Compound	Symmetry	Theory	Cell volume per atom [Å³/atom]
rhombohedral Be4SeO7	R3	MACE-MPA-0 (machine-learned potential)	9.3
Ba2PbF6	Immm	r2SCAN	18.9